Simulation summary

Calculations on the point defect Y_Sr in tetragonal BiCuSr (space group P4/nmm, no. 129) (1 of 8 replaced) with PET-MAD-S 1.6 (machine-learned potential) yield a substitution energy of 0.19 eV.
With rVV10, we obtain for the point defect P_Te (site 2 of 3) in 1T'-TaTe2 (space group C2/m, no. 12) (1 of 18 replaced) (remark: doubtful: the cells may differ in a second way, such as a distortion that only some of them made, so their differences needn't come from the stated change) a substitution energy of 0.20 eV.
With r2SCAN+rVV10, we obtain for the point defect Zn_Al in tetragonal AlAgGeO4 (space group I-4, no. 82) (1 of 5 replaced) a substitution energy of 5.87 eV.
Calculations on As substituting for Ge (site 1 of 2) in Si4CGe3 (space group P-4m2) (1 in 12) with AM05 (remark: doubtful: it includes the strain energy of another functional's geometry) yield a substitution energy of -0.08 eV.
With r2SCAN+D3(BJ)-ATM, we obtain for the point defect S_Se (site 2 of 2) in orthorhombic La4SbSe3 (space group Pmmm, no. 47) (1 of 12 replaced) (remark: doubtful: it includes the strain energy of another functional's geometry) a substitution energy of -0.29 eV.
Calculations on the point defect Bi_Y in orthorhombic ZnYCsTe3 (space group Cmcm, no. 63) (1 of 6 replaced) with DFT-PBEsol yield a substitution energy of 3.27 eV.
Calculations on the point defect Sb_Bi (site 2 of 2) in rhombohedral Ge2Bi2Te5 (space group R3m, no. 160) (1 of 8 replaced) with rev-vdW-DF2 yield a substitution energy of 0.21 eV.
With hybrid DFT (HSE06), we obtain for the point defect Cd_Ca in orthorhombic Tl2CaO4 (space group Cmcm, no. 63) (1 of 6 replaced) a substitution energy of 4.34 eV.
Calculations on the point defect S_Se in rock-salt MgSe (1 of 27 replaced) with MS-B86bl (remark: doubtful: it includes the strain energy of another functional's geometry) yield a substitution energy of -0.28 eV.
Calculations on the point defect Ag_Pt in orthorhombic BiAlPt2Zr2 (space group Fdd2, no. 43) (1 of 8 replaced) with DFT-PBEsol yield a substitution energy of 3.05 eV.
Calculations on W substituting for Nb (14-fold site) in Ti2Nb5Mo (space group I4/mmm) (1 in 20) with rev-vdW-DF2 (remark: doubtful: it includes the strain energy of another functional's geometry) yield a substitution energy of -0.01 eV.
With DFT (r2SCAN), we obtain for the point defect Te_As in tetragonal B4P2AsSb (space group P-4m2, no. 115) (1 of 8 replaced) (remark: doubtful) a substitution energy of 2.60 eV.
Calculations on the point defect Cr_Fe (next to 3 Co, 10 Fe and 1 Ge) in rhombohedral CoFe6Ge (space group R-3m, no. 166) (1 of 24 replaced) with r2SCAN-L (remark: doubtful: it includes the strain energy of another functional's geometry) yield a substitution energy of 0.78 eV.
With hybrid DFT (HSE06), we obtain for the point defect Sb_Se (site 6 of 8) in monoclinic Ta2ZrHfSe8 (space group Cm, no. 8) (1 of 16 replaced) (remark: doubtful: it includes the strain energy of another functional's geometry) a substitution energy of 1.80 eV.
Calculations on the point defect Hf_Ti (next to 4 Co, 1 Ir and 9 Ti) in tetragonal CoIrTi4 (space group P4/mmm, no. 123) (1 of 16 replaced) with DFT (r2SCAN) yield a substitution energy of 0.27 eV.
Calculations on the point defect In_Ge in tetragonal AlCo2Ge (space group P4/mmm, no. 123) (1 of 8 replaced) with DFT (LDA) (remark: doubtful: it includes the strain energy of another functional's geometry) yield a substitution energy of 1.13 eV.
With r2SCAN+rVV10, we obtain for the point defect Hg_Al in triclinic AlPS3Se (space group P1, no. 1) (1 of 6 replaced) a substitution energy of 3.46 eV.
Calculations on the point defect P_C in monoclinic BaCF (space group C2/m, no. 12) (1 of 8 replaced) with PET-OMat-S+D3(BJ) (machine-learned potential) yield a substitution energy of 0.87 eV.
Calculations on Sb substituting for Al in Ti2AlC MAX phase (space group P63/mmc) (1 in 8) with PET-MAD-S 1.6 (machine-learned potential) yield a substitution energy of -0.49 eV.
Calculations on Cu substituting for Pt (next to 4 Mn and 8 Pt) in YMnPt6 (space group P4/mmm) (1 in 24) with PET-OMat-S (machine-learned potential) yield a substitution energy of 0.18 eV.
Calculations on S substituting for Sb (site 5 of 6) in InGaSb2 (space group Pm) (1 in 12) with hybrid DFT (HSE06) (remark: doubtful: it includes the strain energy of another functional's geometry) yield a substitution energy of -0.02 eV.
With TM, we obtain for Sn substituting for Si in Be2Si2P3As (space group C2) (1 in 16) (remark: doubtful: it includes the strain energy of another functional's geometry) a substitution energy of 0.70 eV.
With mBEEF, we obtain for the point defect Cl_O (site 1 of 6) in triclinic Hg2CdSeO6 (space group P-1, no. 2) (1 of 24 replaced) (remark: doubtful: it includes the strain energy of another functional's geometry) a substitution energy of 1.80 eV.
Calculations on the point defect Co_Ge in tetragonal GaMnGe (space group P4/nmm, no. 129) (1 of 8 replaced) with DFT (r2SCAN) (remark: doubtful) yield a substitution energy of 0.13 eV.
With vdW-DF2, we obtain for Co substituting for Rh in KRhO2 (space group R-3m) (1 in 7) a substitution energy of -0.11 eV.
Calculations on the point defect In_Hg in tetragonal AlHg2AgS4 (space group I-42m, no. 121) (1 of 8 replaced) with MACE-MPA-0 (machine-learned potential) yield a substitution energy of -0.57 eV.
Calculations on Ni substituting for Co in orthorhombic CoSe2 (space group Pnnm) (1 in 8) with hybrid DFT (HSE06) yield a substitution energy of -0.07 eV.
Calculations on Pt substituting for Pd in PdAu7 (space group Fm-3m) (1 in 4) with DFT (r2SCAN) yield a substitution energy of 0.45 eV.
With DFT-PBEsol, we obtain for the point defect Cu_Ag in monoclinic AgPtCo3Rh (space group Cm, no. 8) (1 of 6 replaced) a substitution energy of -0.57 eV.
Calculations on the point defect Ge_Zn in chalcopyrite SnZnAs2 (1 of 8 replaced) with DFT (r2SCAN) (remark: doubtful) yield a substitution energy of 2.00 eV.
With rev-vdW-DF2, we obtain for Bi substituting for Ga in chalcopyrite CuGaTe2 (space group I-42d) (1 in 8) (remark: doubtful: it includes the strain energy of another functional's geometry) a substitution energy of 1.54 eV.
Calculations on the point defect Zn_Mg in chalcopyrite MgGeAs2 (1 of 8 replaced) with r2SCAN+rVV10+SOC (remark: doubtful: it includes the strain energy of another functional's geometry) yield a substitution energy of 0.71 eV.